Computed values

Calculations on CdZn3S3Se (Cm) with DFT-PBEsol yield a lowest optical phonon at the zone centre (negative if imaginary) of 50.50 cm⁻¹.

Calculations on Mg8ScPt6 (R-3) with PET-OMAD-S (machine-learned potential) yield a lowest optical phonon at the zone centre (negative if imaginary) of 78.95 cm⁻¹.